First-principles data

Task: estimate the HSE06 on r²SCAN geometries result for a Ga atom (bonded to 5 O; 3.75 Å from the defect) at an O vacancy (charge 0; the missing O was bonded to 2 Ga and 2 Zn; nearest metals Ga at 1.5 Å, Zn at 1.8 Å, Zn at 1.9 Å, Ga at 2.4 Å and Zn at 3.5 Å) in a-InGaZnO$_{4}$ cooled at a rate of 3 × 10¹² K/s (remark: such values missed their lab check; a learned potential made the glass; the sign means little, as η is near 1).
Answer: ⁷¹Ga QCC (C_Q) 9.5 MHz